InHf3F15 (indium hafnium fluoride) [R-3c], temperature: 300 K by DFT-r2SCAN -> frequency below which heat is carried (50%) 62 cm-1, frequency below which heat is carried (90%) 174 cm-1